First-principles data

Q: What does MACE-MPA-0+D3(BJ) (machine-learned potential) give for SnGeBi$_{4}$Te$_{8}$ in Cm, no. 8?
A: The bulk modulus is 40 GPa.

Task: estimate the HSEsol result for NaAgC$_{2}$ in P4/mmm, no. 123.
Answer: bulk modulus 42 GPa

Task: estimate the MACE-MPA-0 (machine-learned potential) result for La$_{2}$BiTe in R$\bar{3}$m, no. 166.
Answer: bulk modulus 49 GPa

Q: What does vdW-DF3-opt1 give for NaLi2MoO3F3 in R3?
A: The bulk modulus is 58 GPa.

Q: What does r2SCAN give for Sn$_{2}$GeN$_{4}$ in Imma, no. 74?
A: The bulk modulus is 199 GPa.

Q: What does MACE-MPA-0 (machine-learned potential) give for RuCuAl3 in I4mm?
A: The bulk modulus is 155 GPa.

Q: What does r2SCAN give for SrAl$_{2}$Ge$_{2}$O$_{8}$ in P$\bar{3}$, no. 147?
A: The bulk modulus is 93 GPa.

Task: estimate the MACE-MPA-0 (machine-learned potential) result for Pd$_{3}$Zn$_{2}$O$_{8}$ in C2/m, no. 12.
Answer: bulk modulus 122 GPa

Task: estimate the PBEsol result for TiTaN in P3m1.
Answer: bulk modulus 247 GPa

Q: What does PET-OMat-S (machine-learned potential) give for Sr2MgCd3Sb2Bi2 in Cm?
A: The bulk modulus is 33 GPa.

Q: What does PET-OMat-S (machine-learned potential) give for Mg$_{3}$Zn$_{3}$S$_{5}$Se in Cm, no. 8?
A: The bulk modulus is 59 GPa.

Task: estimate the MACE-MPA-0 (machine-learned potential) result for Y2Pt4AgAl3 in P-4m2.
Answer: bulk modulus 108 GPa